Calculated properties

With HSE06+D3, we obtain for PtSSe3Sn (Cm, #8) a D_calc of 6.984 g/cm3, an avg. NN distance r_NN of 2.477 Å, an a-axis length of 11.86 Å, a cell parameter along the b axis of 3.719 Å, a unit-cell parameter c of 6.402 Å and an angle β between the conventional lattice vectors a and c of 101.1 degrees.

With HSE06, we obtain for ordered In0.2Al0.8As0.2P0.2Sb0.6 (P1, #1) (P1-type order, 80% pairs of dissimilar atoms) a D_calc of 4.289 g/cm3, an avg. NN distance r_NN of 2.528 Å, an a-axis length of 7.308 Å, a cell parameter along the b axis of 8.477 Å and a unit-cell parameter c of 9.497 Å.

Calculations on AlF6Ga2 (C2/m, #12) with PBEsol yield a D_calc of 4.120 g/cm3, an avg. NN distance r_NN of 1.840 Å, an a-axis length of 7.424 Å, a cell parameter along the b axis of 7.010 Å, a unit-cell parameter c of 4.694 Å and an angle β between the conventional lattice vectors a and c of 112.3 degrees.

Calculations on MgSn4N5 (Immm) with r²SCAN yield a D_calc of 7.126 g/cm3, an avg. NN distance r_NN of 2.261 Å, an a-axis length of 3.296 Å, a cell parameter along the b axis of 4.653 Å, a unit-cell parameter c of 17.30 Å and an average distance from the Sn site to its 6 nearest neighbors of 2.374 Å.

With HSE06, we obtain for Ag2Se3Si (Cc, #9) a D_calc of 5.421 g/cm3, an avg. NN distance r_NN of 2.381 Å, an a-axis length of 6.868 Å, a cell parameter along the b axis of 12.88 Å, a unit-cell parameter c of 6.674 Å and an angle β between the conventional lattice vectors a and c of 93.64 degrees.

With rVV10, we obtain for ClSbSe (Pm, #6) a D_calc of 4.356 g/cm3 and an avg. NN distance r_NN of 2.690 Å.

With r²SCAN, we obtain for Ga3Lu (I4/mmm, #139) a D_calc of 8.583 g/cm3, an avg. NN distance r_NN of 2.761 Å, an a-axis length of 7.307 Å, a unit-cell parameter c of 11.14 Å and an average distance from the Lu site to its 12 nearest neighbors of 3.037 Å.

As measured, IrSbSe (pyrite type, P213) has a density of 11.04 g/cm³ (298 K, ordered, X-ray density). With r²SCAN, we obtain for IrSbSe (P21/c, #14) a D_calc of 10.41 g/cm3, an avg. NN distance r_NN of 2.551 Å, an a-axis length of 6.443 Å, a cell parameter along the b axis of 6.228 Å, a unit-cell parameter c of 6.440 Å and an angle β between the conventional lattice vectors a and c of 104.1 degrees.

Experiment gives GeO2 (amorphous, glass) a density of 3.65 g/cm³. Calculations on germania (GeO2) (Pbca, #61) with r²SCAN yield a D_calc of 5.967 g/cm3, an avg. NN distance r_NN of 1.874 Å, an a-axis length of 4.993 Å, a cell parameter along the b axis of 8.802 Å, a unit-cell parameter c of 5.300 Å and an average distance from the Ge site to its 6 nearest neighbors of 1.891 Å.

With PBEsol, we obtain for Co4Ge3Hf (I4/mmm, #139) a D_calc of 10.50 g/cm3, an avg. NN distance r_NN of 2.476 Å, an a-axis length of 3.984 Å, a unit-cell parameter c of 12.60 Å and an average distance from the Hf site to its 14 nearest neighbors of 2.766 Å.

Calculations on MnCo4Fe4 (I4/mmm) with PBEsol (remark: doubtful) yield a D_calc of 9.351 g/cm3, an avg. NN distance r_NN of 2.409 Å, an a-axis length of 7.283 Å, a unit-cell parameter c of 3.443 Å and an average distance from the Fe site to its 12 nearest neighbors of 2.428 Å.

Calculations on ordered HfFeIrIn0.5Ga0.5 (P-4m2, #115) with r²SCAN yield a D_calc of 14.16 g/cm3, an avg. NN distance r_NN of 2.686 Å, an a-axis length of 4.413 Å, a unit-cell parameter c of 12.50 Å and an average distance from the In site to its 8 nearest neighbors of 2.734 Å.

With HSE06, we obtain for AlCuMgSe3 (Cm, #8) a D_calc of 4.179 g/cm3, an avg. NN distance r_NN of 2.415 Å, an a-axis length of 13.38 Å, a cell parameter along the b axis of 4.018 Å, a unit-cell parameter c of 5.756 Å and an angle β between the conventional lattice vectors a and c of 115.4 degrees.

With PBEsol, we obtain for half-Heusler InLiSi a D_calc of 4.183 g/cm3, an avg. NN distance r_NN of 2.683 Å, an a-axis length of 6.197 Å and an average distance from the Si site to its 8 nearest neighbors of 2.683 Å.

With r²SCAN, we obtain for CsMoO6S (P312, #149) a D_calc of 4.179 g/cm3, an avg. NN distance r_NN of 1.866 Å, an a-axis length of 4.957 Å, a unit-cell parameter c of 6.665 Å and an average distance from the S site to its 6 nearest neighbors of 1.682 Å.

With r²SCAN, we obtain for AlAs2N2Sb3 (P3m1, #156) a D_calc of 5.049 g/cm3, an avg. NN distance r_NN of 2.311 Å, an a-axis length of 3.665 Å and a unit-cell parameter c of 16.11 Å.

Calculations on B2Rh (Pmmn, #59) with r²SCAN yield a D_calc of 7.488 g/cm3, an avg. NN distance r_NN of 1.905 Å, an a-axis length of 2.987 Å, a cell parameter along the b axis of 4.605 Å, a unit-cell parameter c of 4.014 Å and an average distance from the Rh site to its 8 nearest neighbors of 2.204 Å.

Calculations on Ni3Rh5 (Cmmm, #65) with r²SCAN yield a D_calc of 11.17 g/cm3, an avg. NN distance r_NN of 2.601 Å, an a-axis length of 7.390 Å, a cell parameter along the b axis of 7.485 Å, a unit-cell parameter c of 3.711 Å and an average distance from the Rh site to its 12 nearest neighbors of 2.631 Å.

With r²SCAN, we obtain for InGa2BSb4 (R3m) a D_calc of 5.632 g/cm3, an avg. NN distance r_NN of 2.546 Å, an a-axis length of 4.261 Å, a unit-cell parameter c of 42.30 Å and a mean distance between the Sb site and its first-shell neighbors of 2.601 Å.

In the lab, Zr (Im-3m) shows a density of 6.45 g/cm³ (β, high-temperature phase, first solid formed on freezing) and a = 3.61 Å (bcc). Calculations on β-Zr (Im-3m) with r²SCAN yield a D_calc of 6.595 g/cm3, an avg. NN distance r_NN of 3.102 Å, an a-axis length of 3.581 Å and an average distance from the Zr site to its 8 nearest neighbors of 3.102 Å.

With r²SCAN, we obtain for O3Sc8Te (I4mm, #107) a D_calc of 3.828 g/cm3, an avg. NN distance r_NN of 2.449 Å, an a-axis length of 4.437 Å, a unit-cell parameter c of 23.58 Å and an average distance from the O site to its 6 nearest neighbors of 2.296 Å.

With r²SCAN+D3(BJ), we obtain for C12H14N4O6Cd (P-1, #2) a D_calc of 1.974 g/cm3, an avg. NN distance r_NN of 1.183 Å, an a-axis length of 4.926 Å, a cell parameter along the b axis of 6.364 Å, a unit-cell parameter c of 12.62 Å and an average distance from the Cd site to its 6 nearest neighbors of 2.313 Å.

Calculations on C5Nb4 (I4/m, #87) with r²SCAN yield a D_calc of 6.541 g/cm3, an avg. NN distance r_NN of 2.153 Å, an a-axis length of 7.066 Å, a unit-cell parameter c of 4.390 Å and a mean distance between the C site and its first-shell neighbors of 2.211 Å.

With PBEsol, we obtain for Bi3O (P63/mcm, #193) a D_calc of 11.54 g/cm3, an avg. NN distance r_NN of 2.553 Å, an a-axis length of 6.097 Å, a unit-cell parameter c of 5.749 Å and an average distance from the Bi site to its 2 nearest neighbors of 2.553 Å.

Calculations on CuMnPdPt (F-43m, #216) with PBEsol (remark: not the ground state) yield a D_calc of 12.80 g/cm3, an avg. NN distance r_NN of 2.606 Å, an a-axis length of 6.017 Å and an average distance from the Mn site to its 8 nearest neighbors of 2.606 Å.

Calculations on AgNi2Zr5 (P-4m2, #115) with r²SCAN yield a D_calc of 7.560 g/cm3, an avg. NN distance r_NN of 2.702 Å, an a-axis length of 5.264 Å, a unit-cell parameter c of 5.402 Å and an average distance from the Ag site to its 2 nearest neighbors of 2.701 Å.

With r²SCAN, we obtain for GeLiPdSc (P-43m, #215) a D_calc of 5.872 g/cm3, an avg. NN distance r_NN of 2.645 Å and an a-axis length of 6.392 Å.

Calculations on WCu7 (Fm-3m) with PBEsol yield a D_calc of 10.76 g/cm3, an avg. NN distance r_NN of 2.579 Å, an a-axis length of 7.293 Å and an average distance from the Cu site to its 12 nearest neighbors of 2.579 Å.

With r²SCAN, we obtain for In2AlSe4 (P-421m) a D_calc of 4.687 g/cm3, an avg. NN distance r_NN of 2.565 Å, an a-axis length of 5.647 Å and a unit-cell parameter c of 12.72 Å.

Calculations on Ba2O6SnTi (P4/mmm, #123) (Pmm2 starting configuration) with r²SCAN yield a D_calc of 6.629 g/cm3, an avg. NN distance r_NN of 2.176 Å, an a-axis length of 5.744 Å, a unit-cell parameter c of 4.079 Å and a shortest Sn–X distance (X any atom) of 2.039 Å.

With r²SCAN, we obtain for Cu2CdGeS2Te2 (C2) a D_calc of 5.440 g/cm3 and an avg. NN distance r_NN of 2.410 Å.

With r²SCAN, we obtain for Ca3NbFe2S9 (P-3m1) a D_calc of 3.241 g/cm3, an avg. NN distance r_NN of 2.490 Å, an a-axis length of 6.597 Å, a unit-cell parameter c of 8.338 Å and an average distance from the Ca site to its 12 nearest neighbors of 3.350 Å.